{"formula": "La2PCl2", "sg": "R-3m", "xc": "r2SCAN+rVV10", "mean atomic volume [Å^3/atom]": 29}
{"formula": "TlAl(SO4)2 (aluminum thallium sulfate)", "sg": "P-3", "xc": "r2SCAN", "computed E_gap [eV]": 5.4}